Simulation summary

[Boltzmann equation in r2SCAN] ordered Cu2Cd0.5Zn0.5O4 [F-43m]: share of the lattice thermal conductivity that is tunnelling between modes at 300 K by the Boltzmann equation in r2SCAN = 3.96 %, mean width of the phonons, as a share of their frequency, at 300 K by the Boltzmann equation in r2SCAN = 1.08 %
[Boltzmann equation in r2SCAN+rVV10] YGeSbTe4 [Cm]: share of the lattice thermal conductivity that is tunnelling between modes at 300 K by the Boltzmann equation in r2SCAN = 4.00 %, ratio of the best direction's lattice thermal conductivity to the worst's at 300 K by the Boltzmann equation in r2SCAN = 2.98, lattice thermal conductivity in its worst direction at 300 K by the Boltzmann equation in r2SCAN = 0.87 W/(m K), mean width of the phonons, as a share of their frequency, at 300 K by the Boltzmann equation in r2SCAN = 1.80 %, mean lattice thermal conductivity at 300 K by the Boltzmann equation in r2SCAN = 1.68 W/(m K)
[Boltzmann equation in r2SCAN] Cu9Be4AuSi4B2S20 [I-4]: share of the lattice thermal conductivity that is tunnelling between modes at 300 K by the Boltzmann equation in r2SCAN = 28.06 %, ratio of the best direction's lattice thermal conductivity to the worst's at 300 K by the Boltzmann equation in r2SCAN = 1.10, lattice thermal conductivity in its worst direction at 300 K by the Boltzmann equation in r2SCAN = 1.14 W/(m K), mean width of the phonons, as a share of their frequency, in r2SCAN at 300 K = 3.0 %, mean lattice thermal conductivity in r2SCAN at 300 K = 1.22 W/(m K)
[Boltzmann equation in r2SCAN] Sr2Fe3O3Se2 [Pbam]: share of the lattice thermal conductivity that is tunnelling between modes at 300 K by the Boltzmann equation in r2SCAN = 14.81 %, mean width of the phonons, as a share of their frequency, in r2SCAN at 300 K = 3.0 %